Simulation summary

| Crystal | Symmetry | System | Functional | Remark | Overall reaction energy per removed atom [eV] |
|---|---|---|---|---|---|
| HfF$_4$(100) slab with one more HfF$_4$ unit | - | reaction Hf* + 4 F* + C2H6(g) → HfF3(C2H5)(g) + HF(g) at the added Hf atom (originally bonded to 6 F), 1.52 nm² cell | RPBE//r2SCAN+rVV10 | r2SCAN+rVV10 missed its lab check on which materials etch | 2.19 |
| MgF$_2$ (110) surface | - | reaction Mg* + 2 F* + HNMe2(g) → Mg vacancy + MgF(NMe2)(g) + HF(g) at a top Mg atom (originally bonded to 5 F), 1.58 nm² cell | rev-vdW-DF2//r2SCAN+rVV10 | r2SCAN+rVV10 missed its lab check on which materials etch | 6.82 |
| fluorinated β-Ga$_2$O$_3$(010), θ(F) = 11.6 nm⁻² | - | reaction Ga* + 3 F* + pyridine(g) → Ga vacancy + GaF3(py)(g) (py = pyridine) at a top Ga atom (originally bonded to 3 F and 2 O), 1.37 nm² cell | RPBE//r2SCAN+rVV10 | not checked against measurements; the surface is metastable, as it has a lower form | 0.87 |
| NiCl2(10-14) | - | reaction Ni* + 2 Cl* + NH3(g) → Ni vacancy + NiCl2(NH3)(g) at a top Ni atom (originally bonded to 5 Cl), 1.44 nm² cell | RPBE//r2SCAN+rVV10 | not checked against measurements | 0.54 |
| MgO (bulk) | Fm-3m | etch reaction MgO(s) + 2 Hacnac(g) → Mg(acnac)2(g) + H2O(g) (acnac = 4-iminopent-2-en-2-olate) | ωB97M-V//r2SCAN+rVV10 | only r2SCAN+rVV10 has a lab check's verdict | 0.93 |
| AgCl (100) surface | - | reaction Ag* + Cl* + Hacac(g) → Ag vacancy + Ag(acac)(g) + HCl(g) at a top Ag atom (originally bonded to 4 Cl), 1.81 nm² cell | r2SCAN+rVV10 | this method missed its lab check on which materials etch; the whole slab distorted, so it may not be the real surface | 3.74 |
| α-AlF$_3$ (11$\bar{2}$0) | - | reaction Al* + 3 F* + 3 Hacac(g) → Al vacancy + Al(acac)3(g) + 3 HF(g) at a top Al atom (originally bonded to 5 F), 1.39 nm² cell | HSE06-D3(BJ)//r2SCAN+rVV10 | r2SCAN+rVV10 missed its lab check on which materials etch | 2.74 |
| bare wz-ZnO(10$\bar{1}$0) | - | reaction Zn* + 2 HCl(g) + 2 pyridine(g) → Zn vacancy holding 2 H + ZnCl2(py)2(g) (py = pyridine) at a top Zn atom (originally bonded to 3 O), 1.34 nm² cell | RPBE//r2SCAN+rVV10 | not checked against measurements | -2.80 |